Calculated properties

When the (001) facet of Cu23Ag17 in P1, #1 is calculated with the study of adsorption in HSE06+D4 (starting from r²SCAN's structures), the energy change on sulfur adsorption using the HSE06 hybrid functional with Grimme's D4 dispersion is -1.49 eV.
We ran the study of adsorption in HSE06+D4 (starting from r²SCAN's structures) on the (010) facet of BaPtAs2 in Cmcm, #63 and found that its energy change on sulfur adsorption using the HSE06 hybrid functional with Grimme's D4 dispersion is -0.357 eV.
When the (111) facet of L12 Cu3Au in Pm-3m, #221 is calculated with the study of adsorption in HSE06+D4 (starting from r²SCAN's structures), the energy change on sulfur adsorption using the HSE06 hybrid functional with Grimme's D4 dispersion is -1.32 eV.
When the (110) facet of MgZr2Cu in P4/mmm, #123 is calculated with the study of adsorption in HSE06+D4 (starting from r²SCAN's structures), the energy change on sulfur adsorption using the HSE06 hybrid functional with Grimme's D4 dispersion is -3.84 eV.
We ran the study of adsorption in HSE06+D4 (starting from r²SCAN's structures) on the (10-14) facet of CaZrPt2As2 in P6_3/mmc, #194 and found that its energy change on sulfur adsorption using the HSE06 hybrid functional with Grimme's D4 dispersion is -1.969 eV.
When the (102) surface of stannite Cu2CdSnS4 in I-42m is calculated with the study of adsorption in HSE06+D4 (starting from r²SCAN's structures), the energy change on sulfur adsorption using the HSE06 hybrid functional with Grimme's D4 dispersion is 0.40 eV.
We ran the study of adsorption in HSE06+D4 (starting from r²SCAN+rVV10's structures) on the (010) facet of La3InTe6 in Pnnm, #58 and found that its energy change on sulfur adsorption using the HSE06 hybrid functional with Grimme's D4 dispersion is -1.19 eV.
When the (103) facet of NdCu2Ga2 in I4/mmm, #139 is calculated with the study of adsorption in HSE06+D4 (starting from r²SCAN's structures), the energy change on sulfur adsorption using the HSE06 hybrid functional with Grimme's D4 dispersion is -2.538 eV.